Simulation summary

With r2SCAN+rVV10, we obtain for a free-standing (001) film of 6 cation layers cut from polar orthorhombic (Pca21) HfO2 (polar axis c, with 2 NH3 taken up on each face per 26 Å² cell, faces named by its polarization as cut) (remark: not checked against measurements; the film left that phase as it relaxed, and what it became depends on the search; rough, as the bare film leaves this phase) a [E(slab + n NH3) − E(bare slab) − n E(NH3)]/n of -1.083 eV.
Calculations on free-standing ZrO2(111) (cubic P-43m parent phase, thickness of 5 cation layers) (with 2 NH in place of 2 O per face in a 45 Å² surface unit cell) with LDA on r2SCAN+rVV10 geometries (remark: not checked against measurements; the film left that phase as it relaxed, and what it became depends on the search; the bare film was held to its symmetry) yield an E_sub per O replaced by NH (referenced to the clean slab, NH3 consumed, H2O formed, negative if favored) of 0.943 eV.